Simulation summary

HfCo3B2 (P6/mmm, hexagonal), using the VCo3B2 cell parameters
functional: DFT-r2SCAN
average distance from each atom to its closest neighbor: 2.109 Å
average nearest-neighbor distance at the 20-coordinate Hf site: 2.770 Å